Calculated properties

| formula | symmetry | system | theory | remark | result |
|---|---|---|---|---|---|
| aqueous cleavage of the In-O bond of In(OH)2(H2O)-OGa(OH)2(H2O) (a cluster model of an oxide of In, Ga, Zn or Sn, such as IGZO or ITO) by H2O2 (keeping its O-O bond) | - | microsolvated by 3 extra waters, 1 mol/L etchant, metal binds the entering ligand first | r²SCAN-D4/SMD//B3LYP-D4 | this method missed its lab check; the change with temperature is unreliable; the metal has fewer neighbors than in many solids, so may react far more easily than its film; the metal may hold too few waters; ωB97M-V's barriers on metals are below measured ones; forms with a further bridge, which can be much lower, were left out | log10(k_Eyring/s⁻¹) per bond at 80 °C with 1 mol/L etchant 6.5 |
| amorphous In-Ga oxide (In:Ga = 2:1) | - | O atom (bonded to 3 In and 1 Ga at 1.83 to 2.60 Å) (the higher in coupling of 2 such), defect-free, quenched sample 2 | HSE06 on r²SCAN geometries | such values missed their lab check; a learned potential made the glass | oxygen-17 quadrupolar coupling C_Q -3.56 MHz |
| adsorbed AlCl2 on Al/Sc-terminated Al3Sc(111) | - | - | optB88-vdW//rev-vdW-DF2 | the same calculation in rev-vdW-DF2 missed its lab check | formation energy relative to Al(s), HCl(g) and H2(g) -3.52 eV |
| Σ29 (730)[001] symmetric tilt grain boundary in fcc Rh | - | - | r²SCAN | - | nearest-neighbor Rh-Rh distance (shortest) 2.34 Å |
| gaseous Ru(Si(OH)3)2(tmm)(CO)2 | - | tmm: trimethylenemethane | ωB97X-D3(BJ) | - | dipole moment 2.01 D |
| otherwise hydrogen-terminated Si(001) 2x1 surface with non-rebonded SB-type steps | - | reaction Si2H6(g) → SiH3* + SiH3* (dissociative adsorption) at two neighbouring atoms of a step's edge (bare Si and bare Si), 4.73 nm² surface cell | rev-vdW-DF2//r²SCAN+rVV10 | r2SCAN+rVV10 missed its lab check on barriers; a spin crossing wasn't calculated; its electronic state is in doubt | Ea from the adsorbed state 0.53 eV; apparent activation energy (TS relative to the separated reactants) 0.14 eV; ΔE‡_rev 2.57 eV; ΔE‡_overall, largest rise from any state to a subsequent one 0.53 eV |
| monoclinic (P21/c) HfO2 with Y on 12.5% and Ti on 6.25% of cation sites and compensating vacancies on 3.12% of O sites | - | zero external stress, random alloy modelled by one Hf26Y4Ti2O62 SQS | LDA | not checked against measurements | shortest axis of the pseudocubic unit cell 5.094 Å; intermediate edge length of the pseudocubic cell 5.159 Å; longest pseudocubic lattice parameter 5.212 Å |
| normal-density amorphous SiO2 generated by bond switching | - | reaction Si-O + NH3 → Si-NH2 + H-O of one molecule with one Si-O bond, a single 1.64 Å bond, picked for its low product energy, between the attacked Si (bound to 4 O) and the leaving O (bound to 2 Si, bond angle 143°) | rev-vdW-DF2 on r²SCAN+rVV10 geometries | not checked against measurements; the glass is a bond-switching model | reactant complex energy with respect to the isolated molecule and the empty glass -0.41 eV |
| Ir(CO) + Br⁺ + 2e⁻ channel in the electron ionization of gas-phase IrBr(CO) | - | - | CCSD(T)//ωB97X-D3(BJ) | not checked against measurements | thermochemical onset at 0 K 14.43 eV |
| substitutional Ti at the Al site 2.7 Å below the Al-terminated γ-TiAl(110) surface | - | indices given with respect to the four-atom unit cell | BEEF-vdW on rescaled rev-vdW-DF2 geometries | the same calculation in rev-vdW-DF2 missed its lab check on pure metals | formation energy of substitutional Ti on the Al site (referenced to the elemental solids) 1.00 eV; segregation energy relative to the equivalent site 5.5 Å below the surface (negative if this site is favored) 0.05 eV |
| layered hexagonal (held flat) ZnO | - | stress-free | HSE06 on r²SCAN+rVV10 geometries | not checked against measurements | VBO vs. wurtzite phase, anion-site alignment -0.15 eV; CBM offset from the wurtzite phase with alignment at the anions 0.04 eV |
| Si-O bond breaking by HF2⁻ (aqueous, SiO_xN_y cluster model Si(NH2)2(OH)-OSiH3) | - | 3 extra explicit H2O, [etchant] = 1 M, associative alternative to the lowest pathway found | r²SCAN-D4/SMD//B3LYP-D4 | this method missed its lab check | free energy of activation ΔG_act (25 °C, max. rise from reactants or any prior minimum) 79.0 kJ/mol |
| initially bare Ge(100), with buckled dimers (p(2×2)), after adsorbing 0.8 HBr per nm² | - | 1.28 nm² cell | r²SCAN+rVV10 | - | number of cleaved back bonds in the supercell 0.0 |
| gaseous CrF3 | - | - | PBE0-D3(BJ) | - | dipole moment 0.01 D; highest occupied molecular orbital eigenvalue, ε_HOMO -9.14 eV; calculated HOMO-LUMO separation 5.53 eV; zero-point energy (ZPE) 16.2 kJ/mol; standard-state entropy at 298 K 306 J/(mol K); harmonic wavenumber of the strongest infrared band 778 cm-1 |
| NiAl (nickel monoaluminide) | #221 | Al-on-Ni antisite (Al_Ni) | LAK + defect scattering theory | not checked against measurements | dρ_0/dc (c → 0) 2.98 μΩ cm per at.% |
| CH3O on Ni-terminated delta-Ni2Si(100), cell setting b < a < c | - | surface cell area 1.05 nm² | rev-vdW-DF2 | the surface itself rearranges; at best metastable in rev-vdW-DF2 | work function Φ at 11.5 nm⁻² 3.90 eV; Bader net charge per adsorbed species (mean) at 11.5/nm² -0.70 e |
| substitutional H on an O site in amorphous indium zinc oxide (In/Zn = 1/5) | - | mean over 3 sites with 2×In + 2×Zn around each | HSE06 | a learned potential made the glass; not checked against measurements; in r2SCAN it would probably ionise first at some sites | lowest single-hop barrier from metal-bound H to hydroxyl, charge state +1 1.35 eV |
| gas-phase protolysis MoH2Cp2 + HCOOH → MoH(HCOO)Cp2 + H2 | - | - | transition-state theory with Eckart tunneling on r²SCAN-D4//ωB97X-D3(BJ) | the same calculation in ωB97M-V missed its lab check on rates | log₁₀ of the rate coefficient in cm³ molecule⁻¹ s⁻¹ at 100 °C in the high-pressure limit -31.9; log₁₀ of the rate coefficient in cm³ molecule⁻¹ s⁻¹ at 200 °C in the high-pressure limit -28.1; log₁₀ of the rate coefficient in cm³ molecule⁻¹ s⁻¹ at 300 °C in the high-pressure limit -25.5; log₁₀ of the rate coefficient in cm³ molecule⁻¹ s⁻¹ at 400 °C in the high-pressure limit -23.7 |
| aqueous acid attack by H3O⁺ on cluster-modeled SiCN (Si(NH2)3-N(CH3)2) with hydrolytic Si-N bond rupture | - | 3 extra explicit H2O, [etchant] = 1 M, associative pathway | ωB97M-V/SMD//B3LYP-D4 | this method missed its lab check | electronic energy of the post-reaction complex with respect to the separated reactants -230.2 kJ/mol |
| gaseous diethylzinc (ZnEt2) | - | C atom (bonded to 2 H, C and Zn; one of 2 alike), isolated molecule | HSE06 ΔSCF on r²SCAN+rVV10 geometries | its lab check passed, but lacked some of these elements | C 1s CEBE (vs. vacuum, calibrated to one measured line) 289.47 eV; C 1s binding energy shift relative to C bonded to 4 H in gas-phase CH4 -1.37 eV |
| wet-etch step in which aqueous OH⁻ cleaves SiCl(OH)2-Cl at the Si-Cl bond | - | explicit solvation by 3 extra waters, 1 molar etchant, direct channel, not via an adduct | ωB97M-V/SMD//B3LYP-D4 | this method missed its lab check; the change with temperature is unreliable | free energy of activation ΔG_act (80 °C, max. rise from reactants or any prior minimum) 47.2 kJ/mol; log10(k_Eyring/s⁻¹) per bond at 80 °C with 1 mol/L etchant 5.9 |
| perovskite CaTiO3 with 1 Ga for Ti and 1 F for O in 8 formula units | - | lowest arrangement found, stress-free, space group P1 | r²SCAN+rVV10 | not checked against measurements | VBM O fraction 0.94; Ti-projected weight of the conduction band edge 0.94; O-projected weight of the conduction band edge 0.05 |
| the aqueous cleavage of the Si-F bond of Si(OSiH3)2(OH)-F (a cluster model of fluorinated SiO2) by OH⁻ | - | 3 further explicit waters, etchant at 1 mol/L, associative path | PBE0-D3(BJ)/SMD//B3LYP-D4 | this method missed its lab check | Gibbs energy change ΔG for forming the prereaction complex from the separated reactants at 25 °C -28.6 kJ/mol; Gibbs activation energy ΔG‡ of TS1 measured from the separate reactants (2 H transfers with formation of the Si-O bond, 25 °C) 36.1 kJ/mol; relative Gibbs energy of the intermediate adduct (25 °C, separated reactants taken as zero) -16.7 kJ/mol; ΔG_TS2 relative to the free reactants (Si-F breaking, T = 25 °C) -4.4 kJ/mol; ΔGPC relative to isolated reactants (T = 25 °C) -34.8 kJ/mol |
| CH3CH2CH2C on the (111) surface of iridium | - | - | RPBE//rev-vdW-DF2 | the same calculation in rev-vdW-DF2 missed its lab check | E_f (vs. CH4(g), H2(g)) 2.95 eV |